- cubic LaAlO₃ in Pm3̄m, cubic, +1% uniaxial strain along [110]: PBE energy relative to the unstrained structure 1.090 meV per atom, σ (uniaxial, tension positive) 3.175 GPa
- Cd2 Sb2 Te5 in P3̄m1, trigonal, +0.75% uniaxial strain along [11-20]: PET-OMat-S+D3(BJ) (machine-learned potential) energy relative to the unstrained structure 0.246 meV per atom, σ (uniaxial, tension positive) 0.360 GPa
- Cr1 Hf1 N3 Ti1 in I4mm, tetragonal, +6.75% shear strain between [110] and [001]: CHGNet 0.3.0 (machine-learned potential) energy relative to the unstrained structure 6.410 meV per atom, tangential stress 3.040 GPa
- rutile SnO2 in P42/mnm, -1% biaxial strain in the (110) plane: AM05 energy relative to the unstrained structure 4.362 meV per atom, mean biaxial stress (tension positive) -5.467 GPa
- O3 Pb1 Ti1 in Amm2, orthorhombic, +2% biaxial strain in the (001) plane: PBE energy relative to the unstrained structure 8.989 meV per atom, mean biaxial stress (tension positive) 5.365 GPa
- Ge3Si7 in Imm2, -1.6% biaxial strain in the (001) plane: PBEsol energy relative to the unstrained structure 5.429 meV per atom, mean biaxial stress (tension positive) -2.671 GPa
- GaBAs2 in R3m, +2% biaxial strain in the (10-10) plane, other dimensions held: PBEsol energy relative to the unstrained structure 10.06 meV per atom, mean biaxial stress (tension positive) 4.373 GPa
- ordered Sn₀.₅Si₀.₅O₂ in Cmmm, orthorhombic, +2.4% biaxial strain in the (001) plane: rigid-ion Morse (force field) energy relative to the unstrained structure 16.69 meV per atom, mean biaxial stress (tension positive) 10.63 GPa
- ordered Ta₀.₂₅Nb₀.₇₅C in Cmmm, orthorhombic, -1% biaxial strain in the (001) plane: MACE-MPA-0 (machine-learned potential) energy relative to the unstrained structure 4.637 meV per atom, mean biaxial stress (tension positive) -6.629 GPa
- Sb2 Se1 Te2, sheet, +3% uniaxial strain along a shortest lattice vector: PET-OMat-S (machine-learned potential) energy relative to the unstrained structure 3.827 meV per atom, uniaxial stress (tension positive) 1.311 N/m
- SnSi3O8 in Pmmm, +2% biaxial strain in the (001) plane: rigid-ion Morse (force field) energy relative to the unstrained structure 14.99 meV per atom, mean biaxial stress (tension positive) 12.53 GPa
- ordered In₀.₄Ga₀.₆As in Imm2, orthorhombic, -1.6% biaxial strain in the (001) plane: r2SCAN energy relative to the unstrained structure 4.239 meV per atom, mean biaxial stress (tension positive) -1.717 GPa